Simulation summary

crystal; case; method; remark; segregation energy from a substitutional site in bulk Rh (negative if bound) [eV]
Cl-doped Σ5 (001) twist grain boundary in fcc Rh; substituting on the most open Rh site, one solute atom per 0.72 nm²; r2SCAN meta-GGA; this method missed its lab check; -1.25